Simulation summary

Compound, Symmetry, Theory, Calculated band-gap energy [eV]
trigonal Mg2ZnAs2, P3m1, DFT-HSE06, 1.14